First-principles data

[r2SCAN-L] Cs2PbZn2S4 (space group C2/m), +1.6% biaxial strain in the (001) plane, other dimensions held: harmonic mean of the directional hole effective masses = 1.333 m_0, strain-induced change in total energy = 2.707 meV per atom, avg. in-plane stress (+ = tension) = 1.204 GPa
[r2SCAN+D3(BJ)] lutetium(III) sulfide (space group Pnma): median of the energy distribution of optical transitions = 5.987 eV
[HSE06] orthorhombic barium disilicide (space group Pnma), +0.75% biaxial strain in the (010) plane: calculated energy gap = 1.4 eV [experiment: unstrained BaSi2 (Pnma): band gap 1.3 eV]
[HSE06] CdTe (space group P42/mnm), +3.38% shear strain between [001] and [110]: mean nearest-neighbour distance = 2.815 angstrom, shortest center-to-vertex distance in the Cd coordination polyhedron = 2.811 angstrom, first-shell Cd bond distance (max.) = 2.878 angstrom
[r2SCAN+SOC] Ge₂Si₇Sn₃ (space group P3m1): cell volume per atom = 24 Å³/atom
[r2SCAN+D3(BJ)] O₉Sr₃Ta₂Ti (space group P-3m1), -1.6% uniaxial strain along [11-20]: DOS within ~0.4 eV of E_F = 0.224 states/eV per atom, strain-induced change in total energy = 2.459 meV per atom, uniaxial stress (tension positive) = -3.920 GPa
[PBEsol+SOC] BaH₆Mo (space group R-3m): net spin moment = 0.3 μB per atom
[HSE06] BiInNiPd (space group P4mm) (remark: doubtful: it includes the strain energy of another functional's geometry): E_form = -0.2 eV per atom
[DD-r2SCANH] CuGaMg₂Se₄ (space group I-4), at 6 GPa: calculated smallest direct gap = 2.870 eV, median of the energy distribution of optical transitions = 7.401 eV
[r2SCAN] Au₃Mg₄ (space group I4/mmm): theoretical density = 8.828 g cm⁻³, mean nearest-neighbour distance = 2.778 angstrom, lattice constant a = 3.535 angstrom, mean bond length between the Mg site and its 10 nearest neighbours = 2.937 angstrom
[HSE12s] In₂RbSe₄Tl (space group P-6m2): calculated energy gap = 1.4 eV
[r2SCAN] AsCoNi (space group F-43m) (remark: doubtful): E_form = -0.1 eV per atom
[HSE06] CsCrP2S7 (space group C2): E_form = -0.7 eV per atom
[PBEsol] Mg4Ta2O9 (space group P-3): E_form = -2.7 eV per atom
[r2SCAN] GeLaRu₂Si (space group I4mm): E_form = -0.9 eV per atom
[mBEEF] LiAuCl2 (space group R-3m): conduction-band effective mass = 0.66 m_0
[r2SCAN] CeYAu4In2 (space group P4/mmm) (remark: doubtful): net spin moment = 0.1 μB per atom
[SCAN+rVV10] tellurium trioxide (space group P-42₁c), at 2 GPa: calculated smallest direct gap = 0.699 eV
[HSE03] IrMnNiTa (space group Pmmm): net spin moment = 0.7 μB per atom
[vdW-DF2] BrHSeSn (space group R3m): lowest zone-centre optic mode frequency (negative when imaginary) = -407.3 1/cm
[SevenNet-0 (machine-learned potential)] ZnAl5 (space group Cmmm): lowest zone-centre optic mode frequency (negative when imaginary) = 91.36 1/cm
[rVV10] BrC₅Cl₂I₂N (space group P2₁/c) (remark: doubtful): conduction-band effective mass = 0.90 m_0
[WC] KTe₆U₂ (space group Immm), +0.75% uniaxial strain along [001]: net spin moment = 0.4 μB per atom
[WC] Ti10Zn8AlGa (space group I4/mmm): DOS within ~0.4 eV of E_F = 0.964 states/eV per atom